Calculated properties

K3RbSeTe (space group R3m) was studied in DFT (LDA), where its energy of formation equals -1.17 eV/atom. Within PET-OMat-S (machine-learned potential), KSnSe2S (space group P-1, #2) (remark: doubtful: it relaxed to a cell whose proportions differ from the given one's by over 8%) is found to have an energy of formation of -0.65 eV/atom. Within DFT (r2SCAN), BaPtGaSn2 (space group I4mm) is found to have an energy of formation of -0.75 eV/atom. Co2Sn2Ge (space group P-3m1) was studied in optB88-vdW, where its energy of formation equals 0.03 eV/atom. Within DFT (LDA), MgGaP (space group P4/nmm, #129) is found to have an energy of formation of -0.33 eV/atom. SrPbSSe (space group R3m, #160) was studied in hybrid DFT (HSE06), where its energy of formation equals -1.42 eV/atom. Within PET-OMat-S (machine-learned potential), BaMg2Zn2 (space group Cmmm, #65) is found to have an energy of formation of -0.08 eV/atom. ScNb2Zn6 (space group P6/mmm) was studied in PET-OMat-S (machine-learned potential), where its energy of formation equals -0.14 eV/atom.